Calculated properties

formula; symmetry; system; functional; remark; result
amorphous form of InGaZnO₄; -; "O atom (bonded to 2 In, 1 Ga and 1 Zn; 2.85 Å from the defect) at an O vacancy (charge +2; the missing O was bonded to 2 Ga and 1 Zn; nearest metals Zn at 2.1 Å, Ga at 2.4 Å, Zn at 2.9 Å, Ga at 2.9 Å and In at 3.1 Å)"; LAK on r2SCAN geometries; "such values missed their lab check; a learned potential made the glass"; quadrupole coupling C_Q of ¹⁷O 2.77 MHz
(In, Y) co-doped layered hexagonal AlN with 8.33% In and 8.33% Y on the cation sites, layers held flat; -; no applied stress, one SQS realization with cell contents Al₄₀In₄Y₄N₄₈; DFT (r2SCAN); not checked against measurements; energy relative to the wurtzite phase 272.8 meV per formula unit
H-terminated Ge(001)-(2×1); -; reaction GeCl2(g) + H* → GeHCl2* (insertion in a surface bond) at a surface Sn atom next to Ge, 2.56 nm² supercell; r2SCAN+rVV10; -; "zero-point correction to the activation barrier (from the adsorbed state) -0.02 eV; zero-point correction to the transition-state energy (relative to the separated reactants) 0.01 eV; zero-point correction to the adsorption energy before reaction 0.03 eV; zero-point correction to the reaction energy (from the separated reactants to the product) 0.07 eV"
H interstitial near the interface between Al₂O₃ and In-terminated InAs(001); -; 0.1 Å into the amorphous Al2O3 from interface 2, the lower cation-terminated (001) face of InAs against Al2O3, bonded to 1 O at charge +1, bonded to 1 O at charge -1, Fermi level at the VBM of InAs, against H2 molecules; HISS; "one site in one model; includes a wider rearrangement of the stack; the H stays a proton, with its electrons on the stack's own atoms; a charge may be bound only by the small cell; not checked against measurements"; formation energy (charge 0) -0.41 eV
a-InZnO (In:Zn = 2:1); -; O atom (neighbours Zn at 1.94 Å (which has 4 O), In at 2.15 Å (6 O), In at 2.19 Å (6 O), In at 2.42 Å (6 O)), melt-quench model no. 1, without defects, 1 eV smearing, energy calibration from the experimental ZnO peak position; LAK with a full core hole on r2SCAN geometries; "such values missed their lab check; a learned potential made the glass"; "onset of the O K-edge absorption (where the cross-section reaches 0.25 Mb) 531.71 eV; centroid of the O K-edge absorption (over 528 to 548 eV) 537.99 eV; peak energy of the O K-edge absorption (1st of 3 peaks) 533.5 eV; peak energy of the O K-edge absorption (2nd of 3 peaks) 537.2 eV; peak energy of the O K-edge absorption (3rd of 3 peaks) 546.4 eV"
amorphous In-Ga-Zn oxide (In:Ga:Zn = 2:3:1); -; Ga atom (bonded to 4 O at 1.84 to 1.92 Å) (the lower in coupling of 2 such), defect-free, quenched sample 7; r2SCAN with semicore states; "such values missed their lab check; a learned potential made the glass"; quadrupole coupling C_Q of ⁷¹Ga -16.4 MHz
reaction Ir(CH2CHCHCH2)(Cp)* → Ir(Cp)* + CH2CHCHCH2* on Ir(211) precovered with 5.5 H per nm²; -; supercell area of 1.82 nm²; harmonic transition-state theory on optB88-vdW//rev-vdW-DF2; "the same calculation in rev-vdW-DF2 missed its lab check on clean surfaces' barriers; may be too fast, as any rise to the separated fragments isn't counted"; "log10 of the forward rate constant in s⁻¹ (200 °C) 11.2; log10 of the forward rate constant in s⁻¹ (300 °C) 11.6; log10 of the forward rate constant in s⁻¹ (400 °C) 11.8; log10 of the reaction probability per collision from the gas (300 °C, if the layer doesn't block it) 0.0"
cubic Y₂O₃; Ia3̄; Al-Si pair (Al_Y–Si_Y), lowest-energy structure taken separately for each charge; DD-r2SCAN; not checked against measurements; "lowest principal value of the elastic dipole (positive if it expands the crystal) (charge +1, Fermi level at the valence band top) -32.6 eV; middle principal value of the elastic dipole (positive if it expands the crystal) (charge +1, Fermi level at the valence band top) -28.0 eV; highest principal value of the elastic dipole (positive if it expands the crystal) (charge +1, Fermi level at the valence band top) -16.1 eV"
OH overlayer on Al-terminated D023-ZrAl₃(110); -; supercell area of 1.47 nm²; optB88-vdW//rev-vdW-DF2; "not checked against measurements; the surface itself rearranges"; "mean formation energy per adsorbate (10.2 per nm², against H2O(g) and H2(g)) -1.61 eV; mean formation energy per adsorbate (12.2 per nm², against H2O(g) and H2(g)) -1.60 eV; mean formation energy per adsorbate (14.3 per nm², against H2O(g) and H2(g)) -1.59 eV; mean formation energy per adsorbate (16.3 per nm², against H2O(g) and H2(g)) -1.57 eV"
rhombohedral LaAlO3; R-3c; Mn on Al's site, in its lowest form at each charge; hybrid DFT (HSE06); "rough, as the host's stress is far from linear; the supercell may bias an open shell's anisotropy; not checked against measurements"; "transition level above the valence band top at a hydrostatic volume change of -1.5% (0/-1) 3.718 eV; transition level above the valence band top at a hydrostatic volume change of +1.5% (0/-1) 3.440 eV; transition level above the valence band top at +2% biaxial strain in the (001) plane (0/-1) 3.173 eV; transition level above the valence band top at -1% strain under uniaxial stress along [100] in the most favourable orientation (0/-1) 3.563 eV; transition level above the valence band top at +1% strain under uniaxial stress along [100] in the most favourable orientation (0/-1) 3.527 eV"
chlorine-passivated Si₀.₅Ge₀.₅(100)-2×1 surface with a single Cl bonded to every dimer atom; -; etch step (*Si)2(*SiCl)GeCl + H(g) → (*Si)(*SiCl)GeHCl + *Si• (H• breaking the Ge-Si back bond, from the Ge side), reactive Ge starting with Cl, Si, Si, Si neighbours at 2.16, 2.40, 2.41, 2.46 Å, losing its 2.41 Å bond, 1.22 nm² simulation cell; r2SCAN+rVV10; one random arrangement of the alloy; change in the cell's outward dipole (with the products adsorbed, from the surface before the step) 0.05 e Å
hydroxylated anatase TiO2(001), with 4.7 terminal OH per nm²; -; "C atom (in CHO2; bonded to H and 2 O) of the adsorbed product of the step OH* + HCOOH → O2CH* + H2O, coverage 0.78 per nm²"; PBEsol ΔSCF on r2SCAN+rVV10 geometries; "not checked against measurements; the real surface's full reconstruction is left out; the product may have lower forms; less sure, as electrons probably drifted into a level that the hole pulls down"; core-level C 1s binding-energy shift (relative to C bonded to H and 2 O in gaseous HCOOH) -1.20 eV
orthorhombic HfO₂; Pca2₁; Si-vacancy pair (Si_Hf–V_O), charge -1, spin 1/2, on the O site with 3 Hf at a mean 2.10 Å, about C1 symmetry, nucleus: O with 3 Hf at 2.08 to 2.12 Å, 2.73 Å from the atom with the most spin; hybrid DFT (HSE06); the electron may be partly the host's own; net p spin on the atom (in its PAW sphere) 0.016 electrons
tetragonal NbP; I4₁md; self-supporting film (orientation (112), thickness 1.09 nm), 10 atomic layers thick, different top and bottom surfaces, ordered adsorption of Cl (3.4 atoms/nm²) on the Nb-terminated top only, conduction along [11̄0] at 300 K; PBEsol + non-self-consistent spin-orbit coupling on rescaled r2SCAN geometries; "not checked against measurements; functionals differ widely on its moments"; "ballistic conductance per width 2.99 G₀/nm; ballistic conductance per cross-sectional area 0.213 ×10¹⁵ S/m²; ratio to the bulk's ballistic conductance per area 3.31; ratio to the bulk's conductivity (at the same constant relaxation time) 1.31; ratio to the clean film's ballistic conductance (along the same crystal direction) 0.811"
one sulfur atom introduced into the amorphous Ti₃₅Al₁₅N₅₀ structure; -; in one cell, at the highest saddle of the easiest endless path, with nearby atoms Al 2.25, Al 2.33, Ti 2.34, Ti 2.58, Ti 2.79 Å away, without zero-point energy; DFT (r2SCAN); "not checked against measurements; the glass itself settled at a site, which makes this unsure; a site's energy may be too low, if the glass itself settled; a most stable site has a host atom moved to another place, and a lower one may have been missed; one hop may have a higher saddle; for H in metallic glasses such barriers are mostly above the measured ones; a learned potential made the glass"; activation energy of diffusion 4.05 eV
an extra Al atom in amorphous sp²-bonded BN; -; charge +3, Fermi level at mid-gap, mean over cells' lowest sites; DFT (r2SCAN); "not checked against measurements; the glass is a bond-switching model; the glass settled further in some cells; charge or spin leaves the guest in some cells; an electronic state is unsure"; "solution energy (against bulk Al) 1.53 eV; solution energy (against a free Al atom) -2.06 eV"
cubic W; Im3̄m; self-supporting film (orientation (110), thickness 1.12 nm), 5 atomic planes, ordered array of 7 F adatoms per nm² on the upper surface; DFT (r2SCAN); this method missed its lab check on elements' work functions; work function (mean of the top and bottom faces) 5.02 eV
clean InP(110); -; "etch step *In + *PH2 + HBr(g) → *In-Br + PH3(g) (HBr turning PH2 into PH3; once the site has reacted with 2 HBr), 1.47 nm² supercell"; ωB97M-V//r2SCAN+rVV10; "not checked against measurements; a better way to the gas may need less; the reference surface relaxed to a lower form"; desorption energy of the gaseous product 1.22 eV
isolated TiO₂(101) slab of 6 cation layers cleaved from bulk anatase (I41/amd); -; bare 2×1 supercell of 39 Å² with 2 Dy substituting for Ti and 1 O vacancy, dopants in cation layer 2 from the surface; r2SCAN+rVV10; "not checked against measurements; the k-mesh can miss a band edge; 4f levels left out"; "ionisation energy (face near the dopants) 7.25 eV; ionisation energy (far face) 7.69 eV; electron affinity (face near the dopants) 4.50 eV; electron affinity (far face) 4.95 eV; computed band gap (counting any surface states) 2.75 eV"
hydroxylated rutile SnO2(110), with 4.7 terminal OH and 4.7 bridging OH per nm²; -; reaction O-H* + Sn(OtBu)4 → O-Sn(OtBu)3* + tBuOH (first ligand exchange), 1.29 nm² cell; r2SCAN+rVV10; "this method missed its lab check on barriers; no saddle was found; sensitive to the slab's thickness; the path ends above the lowest product, and the step's own rise may be far lower"; overall barrier (largest rise from any state to a later one, desorption included) 0.77 eV
gaseous PtS; -; name: platinum monosulfide; binary-encounter-Bethe (BEB) theory on G0W0 levels//ωB97X-D3(BJ); not checked against measurements; "total electron-impact ionization cross section at 10 eV 0.313 Å²; total electron-impact ionization cross section at 12 eV 1.39 Å²; total electron-impact ionization cross section at 15 eV 3.29 Å²; total electron-impact ionization cross section at 20 eV 5.87 Å²; total electron-impact ionization cross section at 30 eV 8.97 Å²; total electron-impact ionization cross section at 50 eV 11.1 Å²"
reaction Al(iPr-amd)Cl* → Al(iPr-amd)* + Cl* on Al/Cu-terminated η2-CuAl(001) (axes b < c < a); -; iPr-amd: N,N'-diisopropylacetamidinate; r2SCAN+rVV10//rev-vdW-DF2; this method puts whole depositions too far uphill; reaction energy (each species adsorbed separately) 0.89 eV
adsorbed Al(C₂H₅)I → adsorbed Al(C₂H₅) + adsorbed I on θ-CuAl₂(101) with Al/Cu termination; -; -; harmonic transition-state theory on optB88-vdW//rev-vdW-DF2; the same calculation in rev-vdW-DF2 missed its lab check on barriers; "log10 of the forward rate constant in s⁻¹ (200 °C) 9.0; log10 of the forward rate constant in s⁻¹ (300 °C) 9.6; log10 of the forward rate constant in s⁻¹ (400 °C) 10.0; log10 of the backward rate constant in s⁻¹ (300 °C, per site at unit coverages) 9.3"
gaseous PtF4I2; -; -; ωB97M-V//ωB97X-D3(BJ); "the singlet is spin-contaminated, so the true gap may be twice this; strong spin-orbit coupling is left out"; energy of the singlet relative to the triplet 16.3 kJ/mol
[Co(C₁₀H₁₃N₂O₈)(H₂O)]⁻(aq); -; "distorted octahedral, quartet, ligand bound by 2 amine N and 3 carboxyl O, protonated at carboxyl O; ligand, in any protonation state: ethylenediaminetetraacetate"; ωB97M-V/SMD//B3LYP-D4 with no outer waters; -; "HOMO energy -8.777 eV; LUMO energy (may be a diffuse state) 0.833 eV; continuum solvation energy -373.7 kJ/mol; dipole moment (about the center of mass) 19.10 D"
Ru2Al3; I4/mmm; Ir migration by the vacancy mechanism, on Ru's site, paired with a vacancy of Ru; optB86b-vdW on r2SCAN geometries; "not checked against measurements; activation energies built on it missed their lab check"; "migration barrier (within the (001) plane) 3.35 eV; upper bound on the migration barrier (in all three dimensions) 6.56 eV; top of the highest hop in which the guest moves (above the lowest guest-vacancy pair) 3.35 eV"
a-GaZnO (Ga:Zn = 5:1); -; "Ga atom (bonded to 4 O; to 5 O without the defect; 2.32 Å from the defect) at an O vacancy (charge +2; the missing O was bonded to 3 Ga; nearest metals Ga at 2.3 Å, Ga at 2.3 Å, Ga at 2.9 Å, Ga at 3.0 Å and Zn at 3.3 Å)"; LAK on r2SCAN geometries; "such values missed their lab check; a learned potential made the glass; includes a lasting rearrangement of the glass"; quadrupole coupling C_Q of ⁷¹Ga -23.3 MHz
Si(100)-(2×1), with one NH2 and one H on each dimer, and every NH2 on the same side of the row; -; "C atom (bonded to 3 H and Ga; one of 3 alike) of intact adsorbed GaMe3, coverage 0.85 per nm²"; r2SCAN ΔSCF on r2SCAN+rVV10 geometries; its lab check passed, but had no case like this; core-level C 1s binding energy (from the vacuum level of the adsorbate-free surface, calibrated to one measured line) 287.38 eV
a free-standing (112) film of 8 cation layers cut from tetragonal (P42/nmc) ZrO2; -; indexed on a 3.6 × 3.6 × 5.2 Å cell, with 1 × (O replaced by 2 Cl) on each face per 37 Å² cell; LDA on r2SCAN+rVV10 geometries; "not checked against measurements; the bare film is only metastable; it may have no barrier to the lower form; only metastable"; energy change from the bare film (per O replaced by 2 Cl, taking up HCl and giving off H2O, negative if favorable) -2.783 eV
4H-SiC; P63mc; S on C's site next to interstitial C, on the hexagonal site of C, net spin 1 μB at charge +1 and 0 μB at charge 0, in a metastable form at charge 0; DFT (r2SCAN); such values missed their lab check; "relaxation energy (charge +1, from the geometry of charge 0) 0.54 eV; Huang Rhys factor (charge +1, from the geometry of charge 0) 14; effective phonon energy (charge +1, along the +1/0 configuration coordinate) 34 meV; relaxation energy (charge 0, from the geometry of charge +1) 0.48 eV; Huang Rhys factor (charge 0, from the geometry of charge +1) 9.4; effective phonon energy (charge 0, along the +1/0 configuration coordinate) 44 meV"
isolated Co adatom at the B-type step (triangular microfacet) on Ag(111); -; -; transition-state theory on r2SCAN+rVV10; "this method missed its lab check on barriers; the prefactor is assumed, and may be tenfold off; only a scale, as the barrier is under 3 kT"; "rate per path of descending the step by exchange (100 °C) 1.4e+11 s⁻¹; rate per path of descending the step by exchange (250 °C) 3.1e+11 s⁻¹; rate per path of descending the step by exchange (400 °C) 4.8e+11 s⁻¹"
wurtzite ZnS with 33.3% Ca on the cation sublattice; -; no applied stress, one SQS realization with cell contents Zn₃₂Ca₁₆S₄₈; r2SCAN+rVV10; not checked against measurements; "lattice constant a 4.027 Å; lattice constant c 6.257 Å"